First-principles data

Formula, Space group, System, Method, Remark, Configurational energy (Cc ordering taken as zero) [meV per atom]
orthorhombic copper germanium selenide, Imm2, -, SevenNet-l3i5 (machine-learned potential), -, -0.531
CrMoN2, P-3m1, P-3m1 order with 25% unlike pairs, r2SCAN, doubtful: it includes the strain energy of another functional's geometry, 9.481
AlGa2N3, Imm2, -, r2SCAN, doubtful: it includes the strain energy of another functional's geometry, 0.381
AlInScN3, P2_1, -, PET-MAD-S 1.6+D3(BJ) (machine-learned potential), -, 0.951